First-principles data

| formula | method | remark | electronic reaction energy [eV] | reaction free energy with each gas at 1 bar (200 °C) [eV] | reaction free energy with each gas at 1 bar (300 °C) [eV] | reaction free energy with each gas at 1 bar (400 °C) [eV] |
|---|---|---|---|---|---|---|
| reaction MoOCl4(g) + 5 BH3(g) → Mo(s) + 4 BH2Cl(g) + BH2OH(g) + 2 H2(g) | r2SCAN+rVV10//rev-vdW-DF2 | this method missed its lab check, putting depositions too far uphill | -4.50 | -5.11 | -5.24 | -5.38 |
| Ru(CH2CHCHCH2)(CO)3(g) + 4 NH3(g) → Ru(s) + 4 HCN(g) + 3 CO(g) + 7 H2(g) | optB88-vdW//rev-vdW-DF2 | this method missed its lab check, putting depositions too far uphill | 10.36 | 2.83 | 1.62 | 0.40 |